Simulation summary

Calculations on the band of the rock of SiH2 bonded to C and Ge (mixed with the rock of CH3 bonded to Si; one mode per cell) at the reacting site after the step SiH3CH3(g) → SiH2CH3* + H* (at the two atoms of one dimer (bare Si and bare Ge)) on pristine Si(001)(2×1) (2.4 nm² cell) with PBEsol (remark: not checked against measurements; the product may have lower forms; rough, from few k-points) yield an integrated IR absorption intensity per cell, summed over both in-plane polarisations of 3.1 km/mol.
With r2SCAN+rVV10, we obtain for the band of the torsion of OH bonded to Si (one mode per cell) at the reacting site after the step O-H* + HfBr4 → O-HfBr3* + HBr on hydroxylated α-cristobalite SiO2(101) (single silanols, 4.9 OH/nm²) (1.6 nm² cell) (remark: not checked against measurements; the product may have lower forms) an infrared intensity per cell for polarization perpendicular to the surface of 0.7 km/mol.
With PBEsol, we obtain for the band of the antisymmetric Mo-F stretch of F bonded to Mo (mixed with the motion of the slab's own bonds; the higher in wavenumber of 2 such; 2 modes per cell) at the reacting site after the step N-MoF5* + NH3 → N-MoF4(NH2)* + HF (earlier: MoF6 binds at N-H and loses F as HF; one surface proton had also moved) on β-Si3N4(0001) with NH2 and NH coverages of 6.0 and 6.0 nm⁻² (1.5 nm² cell) (remark: not checked against measurements; the product may have lower forms; less sure, as it couples to atoms that were held; rough, from few k-points) an integrated IR absorption intensity per cell, summed over both in-plane polarisations of 200 km/mol.
With PBEsol, we obtain for the band of the Si-H stretch of SiH bonded to three C (5 modes per cell) at the reacting site before the step Si-H* + MoO2Cl2 → Si-MoO2Cl* + HCl on (0001)-oriented SiC (4H polytype) with one hydrogen atom bonded to each uppermost silicon atom (1.0 nm² cell) (remark: not checked against measurements) an infrared intensity per cell for polarization perpendicular to the surface of 62 km/mol.